Crystal; Space group; Case; Method; Remark; Result
K2TaVO6; Fm-3m, cubic; -; PBE+U; doubtful; hole mass (harmonic mean over directions) 1.417 m_e
TaNbO5; Pm, monoclinic; -0.75% uniaxial strain parallel to [100]; PBEsol; doubtful; hole mass (harmonic mean over directions) 2.132 m_e
InGa2P3; I-4m2, tetragonal; -; r2SCAN+D3(BJ); -; hole mass (harmonic mean over directions) 0.218 m_e
GaAl3N4; C2/m; +1% biaxial strain in the (001) plane; PBEsol; -; "hole mass (harmonic mean over directions) 0.494 m_e; energy relative to the unstrained cell 2.396 meV/atom; mean in-plane stress, positive in tension 3.877 GPa"
Y2Sc2InGa2N7; Imm2, orthorhombic; ε_biax = +1% in the (010) plane; PBEsol; -; "hole mass (harmonic mean over directions) 0.439 m_e; energy relative to the unstrained cell 2.781 meV/atom; mean in-plane stress, positive in tension 3.666 GPa"
Li2HfMoO6; R-3, rhombohedral; -; mBJ; -; hole mass (harmonic mean over directions) 2.352 m_e
ScB5N6; R32, rhombohedral; P = 0.5 GPa; LDA; doubtful; hole mass (harmonic mean over directions) 2.163 m_e
LaAs3O8; Cm, monoclinic; P = 3 GPa; LDA; -; hole mass (harmonic mean over directions) 1.793 m_e
Si2GeO6; C2, monoclinic; -; PBEsol; doubtful; hole mass (harmonic mean over directions) 3.368 m_e
LaLuSc2O6; P-3m1, trigonal; -; PBE; -; hole mass (harmonic mean over directions) 1.890 m_e
BaLa2ZrO6; P21/c, monoclinic; -1% uniaxial strain parallel to [010]; PBEsol; doubtful; hole mass (harmonic mean over directions) 3.063 m_e
ZrGeSiS6; P2, monoclinic; -; PBE; doubtful; hole mass (harmonic mean over directions) 1.280 m_e
RbLiTa2O6; Pmm2, orthorhombic; +1% uniaxial strain parallel to [100]; SCAN; doubtful; hole mass (harmonic mean over directions) 1.737 m_e
HfSi3C4; P3m1, trigonal; -; r2SCAN+SOC; -; hole mass (harmonic mean over directions) 0.443 m_e
Ba3Ti2SnO9; Cmmm, orthorhombic; -; PBE; -; hole mass (harmonic mean over directions) 1.132 m_e
SiGeO4; P21/c, monoclinic; ε_biax = +2.25% in the (001) plane; r2SCAN; -; "hole mass (harmonic mean over directions) 1.355 m_e; energy relative to the unstrained cell 12.48 meV/atom; mean in-plane stress, positive in tension 10.37 GPa"
hydrogen sulphide; P42nm, tetragonal; -; LDA; -; hole mass (harmonic mean over directions) 0.760 m_e
Cd2TeSe; Cm; +3% uniaxial strain along [010]; PBEsol; -; hole mass (harmonic mean over directions) 0.113 m_e
Ba2ZrSnO6; P4/mmm, tetragonal; ε_biax = +2.4% in the (001) plane; PBEsol; doubtful; hole mass (harmonic mean over directions) 1.189 m_e
Pb3Ti2SnO9; Cm, monoclinic; -; PBEsol; -; hole mass (harmonic mean over directions) 0.611 m_e
TaVO5; P2/m; at 20 GPa; r2SCAN+rVV10; -; hole mass (harmonic mean over directions) 1.730 m_e
CsRbAg4I6; Amm2, orthorhombic; [010] axis strained by +2.4%, remaining dimensions unchanged; PBEsol; -; "hole mass (harmonic mean over directions) 0.902 m_e; energy relative to the unstrained cell 1.057 meV/atom; uniaxial stress, positive in tension 0.374 GPa"
GaSc3AlN5; Cm, monoclinic; -; r2SCAN; -; hole mass (harmonic mean over directions) 0.482 m_e
Li5TaO5; C2/m, monoclinic; +0.8% uniaxial strain parallel to [100]; optB88-vdW; doubtful; hole mass (harmonic mean over directions) 1.886 m_e